When α-SmB3O6 (gap: HSE06, wavelength: 589, thickness: 500) is calculated with r2SCAN with independent particles and HSE06's gap, the polarization anisotropy of the absorption onset is 0.45 eV, the optical absorption coefficient α at 589 nm is 0.00 per μm, the theoretical maximum solar cell efficiency for a film 500 nm thick is 0.0 %, the high-frequency dielectric constant ε∞ in the independent-particle approximation is 3.00 and the νd is 70.8.
When ZnMoO4 in P2/c (gap: own, wavelength: 589, thickness: 500) is calculated with r2SCAN with independent particles and r2SCANh's gap, the polarization anisotropy of the absorption onset is 0.28 eV, the optical absorption coefficient α at 589 nm is 0.00 per μm, the theoretical maximum solar cell efficiency for a film 500 nm thick is 1.2 %, the high-frequency dielectric constant ε∞ in the independent-particle approximation is 5.69 and the νd is 15.9.
When Sb2S3 in Pnma is calculated with r2SCAN with independent particles and HSE06's gap, the polarization anisotropy of the absorption onset is 0.07 eV, the high-frequency dielectric constant ε∞ in the independent-particle approximation is 12.74, the theoretical maximum solar cell efficiency for a film 500 nm thick is 22.6 % and the optical absorption coefficient α at 589 nm is 7.31 per μm. In experiments on Sb2S3 (Pnma), the electronic permittivity is 7.2 (orthorhombic, in the basal plane).
We ran r2SCAN+U with independent particles and r2SCAN+U's gap on Dy2VO5 in Pnma (gap: own, wavelength: 589, thickness: 50) and found that its polarization anisotropy of the absorption onset is 0.02 eV, its optical absorption coefficient α at 589 nm is 0.00 per μm, its theoretical maximum solar cell efficiency for a film 50 nm thick is 2.2 % and its high-frequency dielectric constant ε∞ in the independent-particle approximation is 4.46.
When YAsTe in Pnma (gap: own, wavelength: 589, thickness: 500) is calculated with r2SCAN with independent particles and r2SCANh's gap, the polarization anisotropy of the absorption onset is 0.33 eV, the optical absorption coefficient α at 589 nm is 27.42 per μm, the theoretical maximum solar cell efficiency for a film 500 nm thick is 20.9 % and the high-frequency dielectric constant ε∞ in the independent-particle approximation is 16.45.
When Ba3Ga4O9 in P-1 (gap: HSE06, wavelength: 589, thickness: 500) is calculated with r2SCAN with independent particles and HSE06's gap, the polarization anisotropy of the absorption onset is 0.20 eV, the optical absorption coefficient α at 589 nm is 0.00 per μm, the theoretical maximum solar cell efficiency for a film 500 nm thick is 0.0 %, the high-frequency dielectric constant ε∞ in the independent-particle approximation is 3.11 and the νd is 42.8.
We ran r2SCAN with independent particles and HSE06's gap on AgNpSe2 in P21/c and found that its polarization anisotropy of the absorption onset is 0.20 eV, its high-frequency dielectric constant ε∞ in the independent-particle approximation is 8.72, its theoretical maximum solar cell efficiency for a film 30 nm thick is 9.3 % and its optical absorption coefficient α at 589 nm is 7.68 per μm.
We ran r2SCAN with independent particles and r2SCANh's gap on RbLuZnSe3 in Cmcm (gap: own, wavelength: 589, thickness: 500) and found that its polarization anisotropy of the absorption onset is 0.18 eV, its optical absorption coefficient α at 589 nm is 0.00 per μm, its theoretical maximum solar cell efficiency for a film 500 nm thick is 1.7 %, its high-frequency dielectric constant ε∞ in the independent-particle approximation is 5.14 and its νd is 14.8.